## Ru5PtAl6 intermetallic (space group C2/m)
optB88-vdW results
remark: doubtful: it includes the strain energy of another functional's geometry
ΔE_mix vs. Pm-3m RuAl and Pm-3m PtAl: -63.89 meV atom⁻¹